{"formula": "PbCdSTe", "sg": "P4/mmm", "case": "at a pressure of 1 GPa", "xc": "DFT-PBE", "N(E) within ~0.2 eV of EF [states/eV per atom]": 0.146}